First-principles data

DFT-PBEsol gives Fe₅Pt₆Mn [#65] a volume per atom of 13.5 Å^3/atom.